Simulation summary

Calculations on monoclinic La5PbSiO12 in No. 5 with MACE-MPA-0 (machine-learned potential) (remark: doubtful: the cell and its end members may not have kept one structure) yield a mixing enthalpy with respect to C2/m La5Pb2O12 and C2/m La5Si2O12 of -6.808 meV/atom.